At the LAK on r2SCAN geometries level, orthorhombic Pmc2₁ MgZnO2 with Sb at 2.6×10²¹ cm⁻³ on 12.5% of Zn sites (ordered alloy, periodic neutral dopants, undoped r2SCAN lattice, site symmetry m, no SOC) (remark: not checked against measurements; the host is distorted throughout the cell; another form is close in energy, and other methods may prefer it) shows a calculated mean in-gap impurity-band position ⟨EIB⟩ − E_VBM (minority spin) of 1.35 eV, a calculated E_min − EV for the minority-spin impurity band in the band gap of 1.00 eV, a calculated minority-spin in-gap impurity band maximum above the valence band edge of 1.47 eV, a minority-spin in-gap impurity band filling of 100 %, a projection of the spin-down (minority) in-gap impurity band onto the Sb atom of 29 % and a contribution from the neighbours of Sb to the impurity band in the band gap (minority spin) of 58 %.